DFT results

At the PBEsol level, Mg at the In position in In₂NbHf₅ (C2/m) (1 in 8) (remark: doubtful: it relaxed to a cell whose proportions differ from the given one's by over 8%) shows a mean density of states in a window of roughly ±0.4 eV centred on EF of 0.929 states/eV per atom.
At the r²SCAN level, the (100) surface of Sr2CoWO6 (I4/m) (8.3 Å film) (remark: not the ground state) shows an electron affinity χ of 4.23 eV.
At the MACE-MPA-0+D3(BJ) (machine-learned potential) level, Zr₂N₂O (C2/m) shows a volume per atom of 13.9 A^3/atom.
According to r²SCAN+D4+SOC, KAsF₆(010) surface (C2/m) (11.5 Å film) (remark: doubtful: it includes the strain energy of another functional's geometry) has a γ_surf of 0.13 J/m2.
According to vdW-DF-C09, the (100) surface of CoAg3Cu2 (C2/m) (12.3 Å film) (remark: doubtful: it includes the strain energy of another functional's geometry) has a γ_surf of 1.71 J/m2.
At the r²SCAN level, SnTe₂(110) surface (Pa3̄) (10.6 Å film) (remark: doubtful: it includes the strain energy of another functional's geometry) shows a γ_surf of 0.18 J/m2.
At the HSE06 level, a neutral vacancy on the N sublattice (site 1 of 5) in W₄Ti₂CN₅ (P3m1) (48-atom cell, from the pure elements) (remark: doubtful: it includes the strain energy of another functional's geometry) shows a formation enthalpy of -0.34 eV.
According to r²SCAN, Al at the Zn position in InZn₂AgSc₄ (R3̄m) (1 in 8) has a mean density of states in a window of roughly ±0.4 eV centred on EF of 0.738 states/eV per atom.
At the HISS level, Cd₃SeTe₂(010) surface (Cc) (20.2 Å film) shows a valence band maximum below the vacuum level of 6.10 eV.
According to r²SCAN, Mg2HgZnSe4 (I-42m) has a cell length a of 5.962 Å and a c of 11.72 Å.
According to PET-OMat-S (machine-learned potential), MoNb₃CN₂ (Immm) has a volume per atom of 12.1 A^3/atom.
According to HSE06+D3(BJ), ZrPt2S2Se4 (Cm) has a computed largest energy gap near the Fermi level of 0.847 eV and a computed highest occupied to lowest unoccupied eigenvalue gap of 0.847 eV.